First-principles data

At the PBEsol level, tetragonal Sr2YAgF8 (#139) (remark: without LO-TO splitting) shows a top zone-centre optical mode of 415 1/cm.